RuAl (ruthenium aluminide) (P213), constrained to the RuSi lattice / PET-MAD-S 1.6 (machine-learned potential) / lowest optical-branch frequency at the BZ center (negative for an imaginary mode): 117.3 cm-1